{"compound": "Na2MgSnTe4", "space_group": "P2/m", "method": "DFT-PBEsol", "volume [Å³ per atom]": 29}